Task: estimate the PBEsol result for In3Al3AsN4Sb (space group Cm, no. 8) (remark: doubtful: the cell and its end members may not have kept one structure).
Answer: energy of mixing from In3Al3As5Sb and In3Al3N5Sb in the Cm structure 60.10 meV/atom